tetragonal In2PAs (No. 115), neutral Vac(As), relative to the pure elements, supercell of 32 atoms; PET-OMat-S (machine-learned potential); formation energy: 2.14 eV
tetragonal TaRuN (No. 129), neutral Vac(Ru), relative to the pure elements, supercell of 24 atoms; PBE; formation energy: 0.51 eV
orthorhombic Al2SiO5 (No. 58), neutral Vac(O) (site 1 of 4), relative to the pure elements, supercell of 32 atoms; WC (remark: doubtful: it includes the strain energy of another functional's geometry); formation energy: 5.98 eV
trigonal Ge4SnC3 (No. 156), neutral Vac(Sn), relative to the pure elements, supercell of 32 atoms; PBE (remark: doubtful); formation energy: 3.15 eV
orthorhombic SnGe2SiO8 (No. 44), neutral Vac(Ge) (site 2 of 2), relative to the pure elements, supercell of 36 atoms; r²SCAN; formation energy: 11.59 eV
monoclinic SnSiGe2S4Se4 (No. 6), neutral Vac(S) (next to 1 Ge and 2 Si), relative to the pure elements, supercell of 24 atoms; r2SCAN+D3(BJ); formation energy: 1.35 eV
InGa5N6 (P3m1), neutral N vacancy (site 1 of 6), 36-atom cell, from the pure elements; r²SCAN; formation energy: 3.53 eV
Sb2Te3 (R-3m), neutral Te-on-Sb antisite, under -1% of biaxial strain in the (0001) plane, 35-atom cell, Sb-rich; PBE+D3(BJ); formation energy: 1.07 eV